{"compound": "wurtzite GaN", "space_group": "P63mc", "system": "Mn on Ga's site next to a vacancy of N, charge -1, spin 2, about C1 symmetry, nucleus: Ga with 3 N at 1.97 to 2.02 Å, 2.76 Å from the atom with the most spin", "method": "HSE", "remark": "may be spin-contaminated; the isotropic part lacks core polarization", "⁶⁹Ga principal hyperfine coupling constant (smallest in magnitude) [MHz]": -392, "middle principal value of A(⁶⁹Ga) by magnitude [MHz]": -393, "⁶⁹Ga principal hyperfine coupling constant (largest in magnitude) [MHz]": -427}
{"compound": "GaAs", "system": "Si(Ga)–H(i) pair, charge +1, spin 1/2, about C3v symmetry, nucleus: Ga with 4 As at 2.43 to 2.45 Å, 2.43 Å from the atom with the most spin, mean of 3 alike", "method": "HSE", "remark": "this charge is never the stable one; the isotropic part lacks core polarization", "⁶⁹Ga principal hyperfine coupling constant (smallest in magnitude) [MHz]": -39.5, "middle principal value of A(⁶⁹Ga) by magnitude [MHz]": -39.9, "⁶⁹Ga principal hyperfine coupling constant (largest in magnitude) [MHz]": -43.9}